Calculated properties

Calculations on the gas-phase dissociative ionization e⁻ + Mo(MeCp)(CO)2 → Mo(CO)2⁺ + MeCp + 2 e⁻ with r2SCAN-D4//ωB97X-D3(BJ) (remark: not checked against measurements) yield a thermodynamic threshold (T = 0 K) of 11.48 eV.
With PBE0-D3(BJ)//ωB97X-D3(BJ), we obtain for the gas-phase dissociative electron attachment e⁻ + AlMe2(OSiMe3) → AlMe2 + OSiMe3⁻ (remark: not checked against measurements) a thermodynamic threshold (T = 0 K) of 2.86 eV.
With B2GP-PLYP-D3(BJ)//ωB97X-D3(BJ), we obtain for the gas-phase ion-pair formation e⁻ + Rh(hfac)(CO) → Rh(CO)⁺ + hfac⁻ + e⁻ (hfac: hexafluoroacetylacetonato) (remark: not checked against measurements) a thermodynamic threshold (T = 0 K) of 7.58 eV.
With B2GP-PLYP-D3(BJ)//ωB97X-D3(BJ), we obtain for the gas-phase dissociative electron attachment e⁻ + SiOF(OH) → SiF(OH)⁻ + O (remark: not checked against measurements) a thermodynamic threshold (T = 0 K) of 5.57 eV.
Calculations on the gas-phase ion-pair formation e⁻ + HfMeF2 → HfMeF⁺ + F⁻ + e⁻ with ωB97M-V//ωB97X-D3(BJ) (remark: not checked against measurements) yield a thermodynamic threshold (T = 0 K) of 10.41 eV.
With B2GP-PLYP-D3(BJ)//ωB97X-D3(BJ), we obtain for the gas-phase dissociative electron attachment e⁻ + Me2S2 → SMe⁻ + SMe (parent molecule: dimethyl disulfide) (remark: not checked against measurements) a thermodynamic threshold (T = 0 K) of 0.91 eV.
With PBE0-D3(BJ)//ωB97X-D3(BJ), we obtain for the gas-phase dissociative ionization e⁻ + Hf(NMe2)3(OEt) → Hf(NMe2)2(OEt)⁺ + NMe2 + 2 e⁻ (remark: not checked against measurements) a thermodynamic threshold (T = 0 K) of 9.32 eV.
With r2SCAN-D4//ωB97X-D3(BJ), we obtain for the gas-phase dissociative ionization e⁻ + nHexNH2 → CH3CH2CH2CH2CH2CHNH2⁺ + H + 2 e⁻ (parent molecule: hexylamine) a thermodynamic threshold (T = 0 K) of 9.24 eV.
With PBE0-D3(BJ)//ωB97X-D3(BJ), we obtain for the gas-phase dissociative electron attachment e⁻ + PhNMe2 → C8H10N (SMILES [CH2]N(C)c1ccccc1) + H⁻ (parent molecule: N,N-dimethylaniline) (remark: not checked against measurements) a thermodynamic threshold (T = 0 K) of 3.08 eV.
Calculations on dissociative electron capture by gaseous C7F8 to form the C6F5⁻ anion and neutral CF3 (parent molecule: octafluorotoluene) with r2SCAN-D4//ωB97X-D3(BJ) (remark: not checked against measurements) yield a thermodynamic threshold (T = 0 K) of 1.30 eV.
With B2GP-PLYP-D3(BJ)//ωB97X-D3(BJ), we obtain for the electron-induced loss of a singly charged hydrogen cation from gas-phase GeH3I leaving neutral GeH2I and 2 free electrons (remark: not checked against measurements) a thermodynamic threshold (T = 0 K) of 16.94 eV.
Calculations on the reaction ScCl3(CO)(g) + e⁻ → ScCl3⁻(g) + CO⁺(g) + e⁻ with B2GP-PLYP-D3(BJ)//ωB97X-D3(BJ) (remark: not checked against measurements) yield a thermodynamic threshold (T = 0 K) of 12.97 eV.
Calculations on dissociative ionization of gas-phase POF3 by electron impact to give PF3⁺ + O + 2e⁻ with B2GP-PLYP-D3(BJ)//ωB97X-D3(BJ) (remark: not checked against measurements) yield a thermodynamic threshold (T = 0 K) of 16.76 eV.
Calculations on dissociative ionization of gas-phase InHFCl by electron impact to give InFCl⁺ + H + 2e⁻ with r2SCAN-D4//ωB97X-D3(BJ) (remark: not checked against measurements) yield a thermodynamic threshold (T = 0 K) of 11.38 eV.
With B2GP-PLYP-D3(BJ)//ωB97X-D3(BJ), we obtain for the gas-phase dissociative ionization e⁻ + Ni(MeCp)(OH) → Ni(OH) + MeCp⁺ + 2 e⁻ (remark: not checked against measurements; spin-contaminated; an electronic state is unsure; a ground state's spin is unsure) a thermodynamic threshold (T = 0 K) of 11.66 eV.
Calculations on the gas-phase dissociative ionization e⁻ + GeCl2(NH3) → GeCl(NH3)⁺ + Cl + 2 e⁻ with PBE0-D3(BJ)//ωB97X-D3(BJ) (remark: not checked against measurements) yield a thermodynamic threshold (T = 0 K) of 10.44 eV.